Calculated properties

Calculations on the Al2 In1 N1 P2(100) surface (Imm2, #44) (thickness t = 9.4 Å) with SG4 (remark: doubtful: it includes the strain energy of another functional's geometry) yield a γ_surf of 0.96 J m-2.
Calculations on Cu1 Pt2 Ti3 (P4/mmm, #123) with r²SCAN yield a bulk modulus K of 185 GPa.